Vac_Ti (q = 0) (site 2 of 5) in Mo3Ti5N4 (Pmm2) (24-atom supercell) was studied in hybrid DFT (HSE06), where its near-Fermi-level density of states (DOS, window half-width ≈ 0.4 eV) equals 0.407 states/eV per atom.
AlGa2Hf2 (P4/mbm) was studied in MS-PBEl, where its near-Fermi-level density of states (DOS, window half-width ≈ 0.4 eV) equals 0.440 states/eV per atom.
Within hybrid DFT (HSE06), Sb_Al in Al2Pd (Fm-3m) (1/32 substitution) (remark: doubtful) is found to have a near-Fermi-level density of states (DOS, window half-width ≈ 0.4 eV) of 0.279 states/eV per atom.
Within DFT (r2SCAN), ZnNi3Sc2 (P6_3/mmc) is found to have a near-Fermi-level density of states (DOS, window half-width ≈ 0.4 eV) of 0.607 states/eV per atom.
Nb12VTaZr2 (Imm2) was studied in DFT (r2SCAN), where its near-Fermi-level density of states (DOS, window half-width ≈ 0.4 eV) equals 1.401 states/eV per atom and its formation energy referenced to the Amm2 phases of ZrTaNb6 and ZrVNb6 equals -0.444 meV atom⁻¹.
Va_Zr (q = 0) in WV3Zr2 (R-3m) (24-atom supercell) was studied in vdW-DF-C09, where its near-Fermi-level density of states (DOS, window half-width ≈ 0.4 eV) equals 1.408 states/eV per atom.
Cd_Sr in infinite-layer CuSrO2 (P4/mmm) (1/8 substitution) was studied in DFT (PBEsol), where its near-Fermi-level density of states (DOS, window half-width ≈ 0.4 eV) equals 0.215 states/eV per atom.
Within EV93, rock-salt InP (Fm-3m) (remark: doubtful) is found to have a near-Fermi-level density of states (DOS, window half-width ≈ 0.4 eV) of 0.382 states/eV per atom.
Within DFT (r2SCAN), Fe_Cr in ZnPd9Cr2 (P4/mmm) (1/8 substitution) (remark: not the ground state) is found to have a near-Fermi-level density of states (DOS, window half-width ≈ 0.4 eV) of 1.054 states/eV per atom, a spin polarization near the Fermi level of 29.36 % and a maximum spin magnetic moment on a single atom of 3.505 μ_B.
Within r2SCAN+SOC, W substituting for Ti in Ti2GeN (P63/mmc) (1 in 16) is found to have a near-Fermi-level density of states (DOS, window half-width ≈ 0.4 eV) of 0.528 states/eV per atom.
Nb9Pd25Ge2 (C2) (far pair) was studied in r2SCAN-L, where its near-Fermi-level density of states (DOS, window half-width ≈ 0.4 eV) equals 0.615 states/eV per atom.
Pd substituting for Co (11-fold site) in CaCo6As4 (P-6m2) (1 in 18) was studied in DFT (r2SCAN), where its near-Fermi-level density of states (DOS, window half-width ≈ 0.4 eV) equals 0.662 states/eV per atom.